First-principles data

We ran DFT-r2SCAN on monoclinic Cu2GeS3 in No. 9 and found that its zz component of the Ge electric-field-gradient tensor in its principal axis system is -7.62 ×10²¹ V/m², its asymmetry parameter η of the Ge EFG tensor is 0.71, its size of the Ge NMR quadrupolar coupling C_Q is 36.1 MHz and its highest NQR transition frequency for Ge is 5.76 MHz.
When HfMn9Ta2 in No. 166 is calculated with DFT-r2SCAN, the Ta-projected spin moment magnitude from a calculation with spin-orbit coupling is 0.18 Bohr magnetons.